crystal	symmetry	theory	remark	mixing energy relative to TaCo2 and NbCo2 in the P63/mmc structure [meV per atom]
orthorhombic Co4NbTa	Cmc21	r²SCAN	doubtful	0.913